Simulation summary

LiGa₃ (space group Pm3̄m, no. 221), lattice fixed to that of LiAl₃; r²SCAN; density of states within about 0.2 eV of the Fermi level 0.302 states/eV per atom
LaInSb (space group I4₁md, no. 109), pressure: 0.5 GPa; r²SCAN; density of states within about 0.2 eV of the Fermi level 0.372 states/eV per atom
NaLi₂CuMoSe₄ (space group P4̄2m, no. 111); PBEsol (remark: not the ground state; doubtful); density of states within about 0.2 eV of the Fermi level 0.345 states/eV per atom; spin polarisation near the Fermi level 74.96 %
MnTe (space group P6₃/mmc, no. 194); PBE (remark: doubtful); density of states within about 0.2 eV of the Fermi level 0.332 states/eV per atom
NaTi2CAs (space group P4mm), -2.4% uniaxial strain along [100]; PBEsol (remark: doubtful); density of states within about 0.2 eV of the Fermi level 0.473 states/eV per atom
ScZrIr₄ (space group F4̄3m, no. 216); PBE; density of states within about 0.2 eV of the Fermi level 0.710 states/eV per atom
HfZrCrN₃ (space group I4mm, no. 107); PBE; density of states within about 0.2 eV of the Fermi level 0.338 states/eV per atom; spin polarisation near the Fermi level 5.00 %
In₄ISe₂S (space group Cm, no. 8), pressure: 4 GPa; PBEsol; density of states within about 0.2 eV of the Fermi level 0.392 states/eV per atom
RuNi₂AgAl₄ (space group P4/mmm, no. 123); revTPSS; density of states within about 0.2 eV of the Fermi level 0.458 states/eV per atom
Ti4MoC5 (space group R-3m), +1.5% uniaxial strain along [0001]; PBE; density of states within about 0.2 eV of the Fermi level 0.241 states/eV per atom; energy relative to the unstrained cell 3.016 meV/atom; uniaxial stress, positive in tension 6.562 GPa
B2 HfRu (space group Pm3̄m, no. 221); r²SCAN; density of states within about 0.2 eV of the Fermi level 0.196 states/eV per atom; mean Fermi velocity 7.770 10⁵ m/s
TiNb₂N₃ (space group P3̄m1, no. 164); r²SCAN (remark: doubtful: the k-mesh, or the interpolation on it, may be too coarse); density of states within about 0.2 eV of the Fermi level 0.451 states/eV per atom
Ag₅CuGe₂ (space group Pm, no. 6), lattice fixed to that of Ag₅CuSn₂; LDA (remark: doubtful: the k-mesh, or the interpolation on it, may be too coarse); density of states within about 0.2 eV of the Fermi level 0.282 states/eV per atom
TaWN2 (space group P-6m2); SCAN; density of states within about 0.2 eV of the Fermi level 0.392 states/eV per atom; mean Fermi velocity 5.808 10⁵ m/s
WTiO₄ (space group Cmmm, no. 65); r2SCAN+D3(BJ)-ATM; density of states within about 0.2 eV of the Fermi level 0.578 states/eV per atom
LaAlGe (space group I4₁md, no. 109); MS2 (remark: doubtful); density of states within about 0.2 eV of the Fermi level 0.187 states/eV per atom
HfTiN (space group Cmmm), +1.2% uniaxial strain along [010]; rev-vdW-DF2; density of states within about 0.2 eV of the Fermi level 0.458 states/eV per atom
RuPt₂NiGe₄ (space group Pm, no. 6), uniaxial strain ∥ [010]: -3%; PBEsol; density of states within about 0.2 eV of the Fermi level 0.458 states/eV per atom; energy relative to the unstrained cell 2.300 meV/atom; uniaxial stress, positive in tension -1.078 GPa
SnGeSi (space group P3m1, no. 156); PBEsol; density of states within about 0.2 eV of the Fermi level 0.045 states/eV per atom
NbWS₄, 2D slab, under an in-plane biaxial strain of +1.5%; GFN1-xTB (tight binding); density of states within about 0.2 eV of the Fermi level 0.863 states/eV per atom; energy relative to the unstrained cell 4.740 meV/atom; mean in-plane stress, positive in tension 1.399 N/m
NiCu2 (space group I4/mmm), on the lattice of PtCu2; PBE (remark: doubtful); density of states within about 0.2 eV of the Fermi level 0.640 states/eV per atom
BaRh2P2 (space group I4/mmm); PBE; density of states within about 0.2 eV of the Fermi level 0.691 states/eV per atom; Drude plasma energy (mean over directions) 4.159 eV; Drude plasma energy (in the basal plane) 4.327 eV; Drude plasma energy (along c) 3.799 eV; resistivity times mean free path, ρλ (mean over directions) 13.57 10⁻¹⁶ Ω m²; resistivity times mean free path, ρλ (in the basal plane) 12.33 10⁻¹⁶ Ω m²
Ag₃Cd (space group P6₃/mmc, no. 194), uniaxial strain ∥ [112̄0]: +2%; PBEsol; density of states within about 0.2 eV of the Fermi level 0.233 states/eV per atom; energy relative to the unstrained cell 1.833 meV/atom; uniaxial stress, positive in tension 1.594 GPa
MgZn₃S₄ (space group Pm3̄m, no. 221); PBEsol (remark: doubtful); density of states within about 0.2 eV of the Fermi level 0.090 states/eV per atom